First-principles data

When Mg$_{2}$ZnN$_{2}$ (I4/mmm) (at 16 GPa) is calculated with PET-OMat-S (machine-learned potential), the cell volume per atom is 10.8 Å^3/atom.
We ran PBEsol on KCa2InBr6 (R3) and found that its m$_{h}$* (harmonic average over directions) is 4.275 m_e.